First-principles data

At the RPBE on rescaled r2SCAN geometries level, F trapped at a vacancy of V in VC [Fm-3m] (remark: not checked against measurements; run without spin, though r2SCAN would give the crystal moments; the lone vacancy reconstructs, with host C displaced off the lattice sites) shows a log10 of the vacancies per host atom needed to trap half of the F (100 °C) of -39.5, a log10 of the vacancies per host atom needed to trap half of the F (400 °C) of -21.6 and a log10 of the vacancies per host atom needed to trap half of the F (800 °C) of -13.3.